Computed values

We ran LDA on Hf₃ZrCN₂ (space group R3m, #160) (remark: doubtful: it includes the strain energy of another functional's geometry) and found that its E_f is -1.65 eV/atom. We ran GGA-PBEsol on Zr_Fe in Heusler FeCo₂Ge (space group Fm3̄m, #225) (substituted fraction x = 1/8) and found that its a-axis lattice constant is 5.698 angstrom, its average of the 8 shortest interatomic distances from the doping site is 2.558 angstrom and its relative variation of the volume per atom is 2.494 %. We ran MACE-MPA-0 (machine-learned potential) on the (110) face of VIrAl₂ intermetallic (space group Fm3̄m, #225) (6.4 Å slab) and found that its surface energy per unit area is 1.65 J/m2. When the (100) surface of FrAsSe3 (space group P21) (19.8 Å film) is calculated with GGA-PBEsol, the E_vac − E_VBM is 3.92 eV.